{"formula": "wurtzite Al0.75Sc0.25N with 4.17% Mg and 4.17% Si on the cation sublattice", "case": "zero stress, single Al32Sc12Si2Mg2N48 SQS, lowest-energy unconstrained switching path found, 48 f.u. reversed", "xc": "LDA", "remark": "not checked against measurements", "polarisation switching barrier [meV per formula unit]": 73.5}
{"formula": "baddeleyite (zirconium(IV) oxide)", "case": "hafnium–carbon defect pair (Hf_Zr–C_O), charge -1, spin 1/2, on the O site with 4 Zr at a mean 2.21 Å, about C1 symmetry, nucleus: Hf with 6 O at 2.08 to 2.25 Å and 1 C at 2.23 Å, part of the defect, 2.23 Å from the atom with the most spin", "xc": "PBEsol on HSE06 geometries", "remark": "this charge is never the stable one", "∫(ρ↑ − ρ↓) dV over the atom's Voronoi cell [electrons]": 0.001}
{"formula": "non-crystalline In-Zn oxide of metal composition In:Zn = 1:5", "case": "Zn atom (bonded to 4 O; 3.18 Å from the defect) at interstitial H (charge -1; as H on metal; nearest metals Zn at 1.7 Å, In at 1.9 Å, Zn at 2.7 Å, Zn at 2.8 Å and Zn at 3.0 Å)", "xc": "HSE06 on r2SCAN geometries", "remark": "such values missed their lab check; a learned potential made the glass; usually not the lowest form at this charge; includes a lasting rearrangement of the glass", "electric quadrupole interaction constant C_Q(⁶⁷Zn) [MHz]": 31.2}
{"formula": "alpha-aluminum(III) oxide", "case": "silicon–germanium defect pair (Si_Al–Ge_Al), charge +1, spin 1/2, about C1 symmetry, nucleus: Si with 6 O at 1.73 to 1.88 Å, part of the defect, 3.69 Å from the atom with the most spin", "xc": "HSE06", "remark": "this charge is never the stable one; the isotropic part lacks core polarization", "weakest principal silicon-29 hyperfine coupling [MHz]": -14.2, "intermediate-magnitude principal value of the ²⁹Si hyperfine tensor [MHz]": -14.5, "²⁹Si principal hyperfine coupling constant of largest magnitude [MHz]": -16.7}